crystal  symmetry  case  method  remark  result  expt.
silicon(IV) oxide(110) surface  I-4, no. 82  6.3 Å thick  CHGNet 0.3.0 (machine-learned potential)  -  γ_surf 1.6 J m⁻²  SiO2 (phase not stated): mean surface energy 0.287 J/m² (surface free energy in vacuo)
ZnGeBr6  R3, no. 146  2D form, number of layers: 1  DFT-LDA  doubtful: it includes the strain energy of another functional's geometry  formation energy from the elements -0.8 eV atom⁻¹  -
Ge4Si  R-3m  P substituting for Si, 1 in 14  PET-OMAD-S (machine-learned potential)  -  substitution energy E_sub 0.3 eV  -
InGaAlSb3(11-20) surface  P3m1, no. 156  8.9 Å thick  DFT (PBEsol)  -  mean distance to the closest neighbouring atom 2.680 Å; film thickness t from the outermost nuclear positions 7.650 Å; shortest interatomic distance 2.630 Å  -
elemental lead(001) surface  Fm-3m, no. 225  12.3 Å thick  DFT (PBEsol)  -  mean distance to the closest neighbouring atom 3.425 Å; film thickness t from the outermost nuclear positions 9.759 Å; shortest interatomic distance 3.409 Å  -
half-Heusler ZrPtSn  -  -  r2SCAN meta-GGA  -  V/N 22 Å³/atom  -
Zr3Ru3VSi2  P-62m  (10-10) surface, 17.2 Å film  DFT (PBE)  -  electron work function 3.5 eV  -
Ag3Al  Pmmn  -  r2SCAN meta-GGA  -  cell parameter a 4.633 Å; unit-cell parameter b 5.686 Å; c-axis length 5.049 Å; calculated density 8.754 g cm⁻³; mean distance to the closest neighbouring atom 2.829 Å; shortest interatomic distance 2.825 Å  Ag3Al (Mn type (cP20), P4332): density 8.7 g/cm³
MgCoGeO4  Imma, no. 74  Sn incorporated on the Ge sublattice (Sn_Ge), 1 in every 4 substituted  HSE06 hybrid DFT  doubtful  calculated largest spacing between adjacent energy levels near the Fermi level 3.133 eV  -
InSb  I-4m2  Pb substituting for In, under +1.5% of biaxial strain in the (001) plane, 12.5% Pb  DFT (PBEsol)  -  calculated energy gap between occupied and unoccupied states 0.000 eV  -
K2Na2SiGeAs4  C2, no. 5  -  HSE06@PBE  -  calculated band gap 1.4 eV  -
GaAl5N6  R3, no. 146  C incorporated on the N sublattice (C_N) (site 4 of 4), x_C = 4.17%  r2SCAN meta-GGA  -  cell parameter a 5.425 Å; c-axis length 15.03 Å; ⟨d_NN⟩ (dopant site, 4-fold coordination) 1.972 Å; relative change in volume per atom 0.754 %  -